formula, case, theory, remark, result
a 5-atom Zn cluster on Ir(111), "lowest form found, unreacted with the surface", r2SCAN+rVV10, "this method missed its lab check; a larger cell may hold a lower, longer shape", energy to detach one atom as an isolated adatom 0.36 eV
bare TiN(100), "ordered monolayer of the alkyne C8H6 (R-C≡CH → RCC* + ½ H2, R = phenyl), 3.2 molecules per nm², 2 per cell", rev-vdW-DF2, this kind of calculation missed its lab check, "monolayer thickness (from the uncoated surface's top atom to the molecules', not counting H) 5.5 Å"
amorphous InZnO_x (In/Zn = 1/3), "O atom (neighbours Zn at 1.89 Å (which has 4 O), In at 2.06 Å (4 O), In at 2.30 Å (6 O), Zn at 2.43 Å (5 O)), non-defective cell, melt-quench realization 7, spectrum broadened by 1 eV, photon energies calibrated using the experimental ZnO peak", r2SCAN with half a core hole, such values missed their lab check; a learned potential made the glass, onset of the O K-edge absorption (where the cross-section reaches 0.25 Mb) 530.70 eV; centroid of the O K-edge absorption (over 528 to 548 eV) 538.14 eV; peak energy of the O K-edge absorption (1st of 4 peaks) 533.3 eV; peak energy of the O K-edge absorption (2nd of 4 peaks) 536.4 eV; peak energy of the O K-edge absorption (3rd of 4 peaks) 540.5 eV; peak energy of the O K-edge absorption (4th of 4 peaks) 542.9 eV
"aqueous conversion of [Sc(C6H5O7)(H2O)4] (distorted pentagonal bipyramidal, singlet, ligand bound by 1 alcohol O and 2 carboxyl O, protonated at carboxyl O) to [Sc(C6H5O7)(H2O)5] (square antiprismatic, singlet, ligand bound by 1 alcohol OH and 2 carboxyl O, protonated at coordinated alcohol O)", "balanced by liquid water; ligand, in any protonation state: citrate", LC-ωPBE-D3(BJ)/SMD//B3LYP-D4 with no outer waters, not checked against measurements, standard Gibbs energy change at 25 °C 34.2 kJ/mol
amorphous In-Ga-Zn oxide (In:Ga:Zn = 1:4:1), "Ga atom (bonded to 4 O at 1.81 to 1.90 Å) (the highest in coupling of 3 such), defect-free, quenched sample 6", LAK on r2SCAN geometries, such values missed their lab check; a learned potential made the glass, quadrupole coupling C_Q of ⁷¹Ga 15.3 MHz
anatase-type TiO2 with a clean exposed (101) plane, "ordered monolayer of the phosphonic acid C6H6F9O3P (R-PO(OH)2 → RPO3H* + H*, R = 1H,1H,2H,2H-perfluorohexyl, H* on a surface anion)", BEEF-vdW on rev-vdW-DF2 geometries, this kind of calculation missed its lab check, "packing density with the lowest energy per molecule (out of 2.07, 2.58 and 3.45) 3.45 molecules/nm²"
interstitial H near the interface of Al2O3 on cation-terminated In0.5Ga0.5As(001), "4.4 Å into the amorphous Al2O3 from interface 1, the upper cation-terminated (001) face of In0.5Ga0.5As against Al2O3, bonded to 1 O at charge +1, bonded to 1 Al at charge -1, Fermi level at the VBM of In0.5Ga0.5As, against H2 molecules", HISS, one site in one model; not converged with the cell's size; its depth differs with its charge; not checked against measurements, formation energy (charge +1) -1.60 eV
gaseous HfEtCl, name: chloro(ethyl)hafnium, binary-encounter-Bethe (BEB) theory on G0W0 levels//ωB97X-D3(BJ), not checked against measurements; the spin-orbit correction may lower a closed shell slightly too much, total electron-impact ionization cross section at 50 eV 15.3 Å²; total electron-impact ionization cross section at 70 eV 15.5 Å²; total electron-impact ionization cross section at 100 eV 14.6 Å²; total electron-impact ionization cross section at 200 eV 11.1 Å²; total electron-impact ionization cross section at 500 eV 6.33 Å²; total electron-impact ionization cross section at 1000 eV 3.79 Å²